| Crystal | Space group | Theory | Néel temperature T_N [K] | Maximum magnon velocity [km/s] |
|---|---|---|---|---|
| Hf2Co2Ni | Immm | r2SCAN | 182 | 60 |